Computed values

Q: What does r²SCAN on r²SCAN+rVV10 geometries give for an I atom (bonded to Ga; accepting an H bond from O; one of 3 alike) of intact adsorbed GaI3 on α-cristobalite SiO2(101) surface with 4.9 single silanol groups per nm² (adsorption density 0.61 nm⁻²)?
A: The ground-state q_Bader(I) is -0.40 e, the Bader charge on I in the core-hole state, including the charge of the hole is 0.21 e, the Bader electron gain ΔN of the adsorbate in response to core ionization (overestimates the transferred charge) is 0.09 and the max–min spread in initial-state I 3d5/2 chemical shifts among like atoms is 0.38 eV.

Q: What does r²SCAN on r²SCAN+rVV10 geometries give for an I atom (in I2Si; bonded to Si, and to Co of the surface) of reacted SiI4 (split into I2Si (on Co and Si) and 2 × I (on Co and Si)) on clean Si-Co-Si trilayer-terminated CoSi2(111) (adsorption density 0.91 nm⁻²) (remark: other products may be lower)?
A: The ground-state q_Bader(I) is -0.24 e, the Bader charge on I in the core-hole state, including the charge of the hole is 0.04 e and the Bader electron gain ΔN of the adsorbate in response to core ionization (overestimates the transferred charge) is 0.83.

Task: estimate the r²SCAN on r²SCAN+rVV10 geometries result for an I atom (in I3Ti; bonded to Ti) of reacted TiI4 (split into I3Ti (on Ir and O) and I (on Ir)) on Ir(111) slab with a p(2×2) array of O adatoms in threefold fcc positions (¼ monolayer) (adsorption density 0.98 nm⁻²) (remark: other products may be lower).
Answer: ground-state q_Bader(I) -0.49 e, Bader charge on I in the core-hole state, including the charge of the hole 0.04 e and Bader electron gain ΔN of the adsorbate in response to core ionization (overestimates the transferred charge) 0.82